Calculated properties

crystal  symmetry  method  remark  formation energy [eV/atom]
Sr2ScNbO6  No. 12  WC  doubtful: it includes the strain energy of another functional's geometry  -3.23
CsZn2GaSe4  No. 23  TM  -  -0.64
Ge3S5Te  No. 157  hybrid DFT (HSE06)  doubtful: it includes the strain energy of another functional's geometry  -0.14
KBiS2 (potassium bismuth sulfide)  No. 164  hybrid DFT (HSE06)  -  -0.78
NbWV2Si4  No. 25  BEEF-vdW  doubtful: it includes the strain energy of another functional's geometry  -0.22
Pt4TiGa3Ge4  No. 215  hybrid DFT (HSE06)  -  -0.65
Ti4AuAsN2  No. 187  DFT-PBEsol  -  -1.33
TiNbC2  No. 160  DFT (r2SCAN)  -  -0.66
LaAlSeS  No. 6  hybrid DFT (HSE06)  -  -1.59
Li3TbBi2  No. 164  DFT-PBEsol  -  -0.72
HfZrMo2N4  P2/m  PET-MAD-S 1.6 (machine-learned potential)  -  -1.07
Ag4Zn2Al  I4/mmm  DFT-PBEsol  -  0.00
BaMgCu2V2O8  No. 147  r2SCAN+D3(BJ)-ATM  -  -2.41
Ba2NiTeO6  Fm-3m  DFT (r2SCAN)  not the ground state  -2.10
RaMgSbH  No. 156  hybrid DFT (HSE06)  -  -0.79
PbSi9  No. 44  DFT-PBEsol  -  0.12
K2RbPS4  No. 121  hybrid DFT (HSE06)  doubtful: it includes the strain energy of another functional's geometry  -1.04
KNaPb2Br6  No. 146  r2SCAN+rVV10  -  -1.55
Ca4Ag3AuP4  No. 44  DFT (r2SCAN)  -  -0.89
Rb2MgCdF6  No. 225  optB88-vdW  doubtful: it includes the strain energy of another functional's geometry  -3.10
LaCd2  No. 191  DFT (r2SCAN)  -  -0.42
CaPdAl  No. 129  DFT-PBEsol  -  -0.70
defect chalcopyrite HgAl2Se4  -  DFT-PBEsol  -  -0.67
ZrS (zirconium monosulfide)  No. 189  DFT (LDA)  -  -1.61